{"formula": "reaction Rh(C2H4)2(acac)* → Rh(C2H4)2* + acac* on Rh(111) precovered with 11.4 Al per nm²", "case": "1.57 nm² cell, acac: acetylacetonate", "xc": "rev-vdW-DF2", "remark": "the layer has a lower arrangement that the search missed; the surface itself rearranges; the search may have missed a lower arrangement of the layer", "dTS(Rh-C), breaking bond [Å]": 2.69, "rigid-slab imaginary frequency at the first-order saddle point, given as a positive number [cm-1]": 86, "total net Bader charge of the adsorbed species in the TS geometry [e]": -4.94, "ZPE correction to the forward barrier [eV]": -0.03}